Task: estimate the DFT (r2SCAN) result for Ta6NbW5 [Immm, #71] (remark: metallic, and in good metals electrons carry most of the heat).
Answer: B/G ratio 3.74, compressional wave velocity 4.40 km s⁻¹, shear wave velocity 1.95 km s⁻¹, mean sound velocity v_m 2.21 km s⁻¹, Debye temperature 255 K and glass limit of κ_lat 0.70 W/m-K

Task: estimate the DFT (r2SCAN) result for SrGe2P2 [P42mc, #105].
Answer: B/G ratio 1.80, compressional wave velocity 4.85 km s⁻¹, shear wave velocity 2.74 km s⁻¹, mean sound velocity v_m 3.04 km s⁻¹, Debye temperature 316 K and glass limit of κ_lat 0.70 W/m-K

Q: What does DFT (r2SCAN) give for MgPd7Si2 [I4/mmm, #139] (remark: metallic, and in good metals electrons carry most of the heat)?
A: The B/G ratio is 2.84, the compressional wave velocity is 5.12 km s⁻¹, the shear wave velocity is 2.51 km s⁻¹, the mean sound velocity v_m is 2.82 km s⁻¹, the Debye temperature is 338 K and the glass limit of κ_lat is 0.92 W/m-K.

Q: What does DFT (r2SCAN) give for Ta7V6 [R-3m, #166] (remark: metallic, and in good metals electrons carry most of the heat)?
A: The B/G ratio is 4.04, the compressional wave velocity is 4.69 km s⁻¹, the shear wave velocity is 2.02 km s⁻¹, the mean sound velocity v_m is 2.29 km s⁻¹, the Debye temperature is 270 K and the glass limit of κ_lat is 0.77 W/m-K.

Q: What does r²SCAN+rVV10 give for LaAuSe [P4/nmm]?
A: The B/G ratio is 3.93, the compressional wave velocity is 3.36 km s⁻¹, the shear wave velocity is 1.47 km s⁻¹, the mean sound velocity v_m is 1.66 km s⁻¹, the Debye temperature is 168 K and the glass limit of κ_lat is 0.41 W/m-K.

Task: estimate the DFT (r2SCAN) result for MgZnPdF6 [P-31c, #163].
Answer: B/G ratio 2.64, compressional wave velocity 5.57 km s⁻¹, shear wave velocity 2.80 km s⁻¹, mean sound velocity v_m 3.14 km s⁻¹, Debye temperature 408 K and glass limit of κ_lat 1.2 W/m-K

Task: estimate the DFT (r2SCAN) result for Ba2FeScAsO3 [P4/nmm, #129].
Answer: B/G ratio 1.75, compressional wave velocity 5.09 km s⁻¹, shear wave velocity 2.90 km s⁻¹, mean sound velocity v_m 3.23 km s⁻¹, Debye temperature 366 K and glass limit of κ_lat 0.88 W/m-K

Task: estimate the r²SCAN+rVV10 result for Ag2InGaTe2Se2 [C2].
Answer: B/G ratio 3.52, compressional wave velocity 3.43 km s⁻¹, shear wave velocity 1.56 km s⁻¹, mean sound velocity v_m 1.76 km s⁻¹, Debye temperature 171 K and glass limit of κ_lat 0.39 W/m-K

Task: estimate the DFT (r2SCAN) result for TaRu6Ga5 [Cmmm, #65] (remark: metallic, and in good metals electrons carry most of the heat).
Answer: B/G ratio 2.16, compressional wave velocity 5.81 km s⁻¹, shear wave velocity 3.11 km s⁻¹, mean sound velocity v_m 3.47 km s⁻¹, Debye temperature 431 K and glass limit of κ_lat 1.2 W/m-K

Task: estimate the DFT (r2SCAN) result for BiMg2SbO6 [R3].
Answer: B/G ratio 1.97, compressional wave velocity 5.90 km s⁻¹, shear wave velocity 3.24 km s⁻¹, mean sound velocity v_m 3.62 km s⁻¹, Debye temperature 469 K and glass limit of κ_lat 1.3 W/m-K

Q: What does r²SCAN+U give for Ni5SnO4(BO3)2 [Pnma]?
A: The B/G ratio is 2.20, the compressional wave velocity is 7.19 km s⁻¹, the shear wave velocity is 3.83 km s⁻¹, the mean sound velocity v_m is 4.28 km s⁻¹, the Debye temperature is 596 K and the glass limit of κ_lat is 1.8 W/m-K.

Q: What does DFT (r2SCAN) give for Zr2Ir2Al [Immm] (remark: metallic, and in good metals electrons carry most of the heat)?
A: The B/G ratio is 3.49, the compressional wave velocity is 4.84 km s⁻¹, the shear wave velocity is 2.20 km s⁻¹, the mean sound velocity v_m is 2.48 km s⁻¹, the Debye temperature is 282 K and the glass limit of κ_lat is 0.75 W/m-K.